Simulation summary

Task: estimate the PBEsol result for a (010) film of Al5P3As2 (about 8 Å thick ({110} on the underlying cubic axes), with Sb for the outermost As).
Answer: ionisation energy 5.41 eV

Task: estimate the r2SCAN result for a (010) slab of Cd3HgMgTe5 (Cm, No. 8) (4.6 Å film).
Answer: ionisation energy 5.64 eV

Q: What does HSE06 give for a (11-20) slab of BaGaHSn (P3m1, No. 156) (4.5 Å film)?
A: The ionisation energy is 3.89 eV.

Q: What does PBEsol give for the (111) surface of Ba2OsH6 (Fm-3m) (13.8 Å film)?
A: The ionisation energy is 2.70 eV.

Q: What does PBEsol give for a (001) slab of marrite (AgAsPbS3) (7.2 Å film)?
A: The ionisation energy is 5.11 eV.

Task: estimate the PBEsol result for a (11-20) slab of O6SbSr2Y (R-3, No. 148) (5.9 Å film).
Answer: ionisation energy 5.52 eV

Q: What does r2SCAN give for the (010) surface of Y2Cu2O5 (C2/m) (3.9 Å film)?
A: The ionisation energy is 4.76 eV.

Task: estimate the N12 result for a (11-20) slab of delafossite CuO2Sm (3.6 Å film).
Answer: ionisation energy 3.92 eV